{"compound": "Ba2ZnBiAs", "space_group": "P2_1/m", "method": "r2SCAN+rVV10", "magnitude of e²qQ/h at the Bi site [MHz]": 261, "highest NQR transition frequency for Bi [MHz]": 39.8, "EFG Vzz (As) [×10²¹ V/m²]": 9.18, "As quadrupolar asymmetry parameter ηQ": 0.93, "magnitude of e²qQ/h at the As site [MHz]": 69.0, "highest NQR transition frequency for As [MHz]": 39.2}
{"compound": "IrCuZn2", "space_group": "Cmmm", "method": "DFT-r2SCAN", "magnitude of e²qQ/h at the Zn site [MHz]": 20.0, "highest NQR transition frequency for Zn [MHz]": 5.45}
{"compound": "BaZnO2", "space_group": "Pna2_1", "method": "DFT-r2SCAN", "magnitude of e²qQ/h at the Zn site [MHz]": 7.51, "highest NQR transition frequency for Zn [MHz]": 2.25}
{"compound": "Sr5Pd2Ga", "space_group": "I4/mcm", "method": "DFT-r2SCAN", "magnitude of e²qQ/h at the Ga site [MHz]": 0.351, "highest NQR transition frequency for Ga [MHz]": 0.175}
{"compound": "C14H6CrO6S", "space_group": "P-1", "method": "r2SCAN+rVV10", "magnitude of e²qQ/h at the S site [MHz]": 26.3, "highest NQR transition frequency for S [MHz]": 13.8}
{"compound": "LaNiAu", "space_group": "C2/m", "method": "DFT-r2SCAN", "magnitude of e²qQ/h at the Ni site [MHz]": 12.9, "highest NQR transition frequency for Ni [MHz]": 6.96}
{"compound": "MgZrZn2", "space_group": "P4/mmm", "method": "DFT-r2SCAN", "magnitude of e²qQ/h at the Zr site [MHz]": 40.3, "highest NQR transition frequency for Zr [MHz]": 12.1, "EFG Vzz (Zn) [×10²¹ V/m²]": 4.42, "Zn quadrupolar asymmetry parameter ηQ": 0.68, "magnitude of e²qQ/h at the Zn site [MHz]": 13.1, "highest NQR transition frequency for Zn [MHz]": 3.64}
{"compound": "Ti3Ni3Rh", "space_group": "P6_3/m", "method": "DFT-r2SCAN", "magnitude of e²qQ/h at the Ni site [MHz]": 21.6, "highest NQR transition frequency for Ni [MHz]": 11.5, "EFG Vzz (Rh) [×10²¹ V/m²]": -1.16, "Rh quadrupolar asymmetry parameter ηQ": 0.00}